| crystal | space group | case | theory | remark | isotropic component of the boron-11 hyperfine interaction [MHz] | dipolar hyperfine coupling T of ¹¹B (A∥ = a_iso + 2T) [MHz] |
|---|---|---|---|---|---|---|
| BN | F-43m | interstitial B, charge 0, spin 1/2, about C2v symmetry, nucleus: B with 4 N at 1.52 to 1.57 Å, 4.51 Å from the atom with the most spin, mean of 4 alike | r2SCAN on HSE06 geometries | in a test radical the isotropic part was over 25% off the all-electron value | 5.95 | 0.73 |
| α-quartz O2Si | - | B–Cu defect pair (B_Si–Cu_i), charge -1, spin 1/2, about C2 symmetry, nucleus: B with 4 O at 1.43 to 1.51 Å, part of the defect, 2.65 Å from the atom with the most spin | HSE06 hybrid DFT | this charge is never the stable one; in a test radical the isotropic part was over 25% off the all-electron value | 0.43 | 0.29 |
| 3C-SiC | F-43m | B on Si's site, 3C polytype, charge 0, spin 1/2, about C3v symmetry, nucleus: B with 3 C at 1.65 to 1.66 Å, part of the defect, 2.42 Å from the atom with the most spin | r2SCAN on HSE06 geometries | in a test radical the isotropic part was over 25% off the all-electron value | -4.77 | 1.72 |